First-principles data

Crystal, Space group, Method, Result
ReNi5, P-62m, RPA@r2SCAN, energy of formation 0.02 eV/atom
Ta2Ge3, No. 139, DFT (r2SCAN), volume 16.3 Å³/atom
Na2Ga2S3Se, No. 5, HISS, calculated smallest direct gap 4.128 eV; hole mass (harmonic mean over directions) 0.644 m_e; shear modulus (Hill average) 15.09 GPa; Young's modulus (Hill average) 40.10 GPa; Poisson's ratio (Hill average) 0.328; longitudinal speed of sound in a polycrystal 4.309 km/s
HfW2N3, No. 155, DFT (r2SCAN), volume 10.6 Å³/atom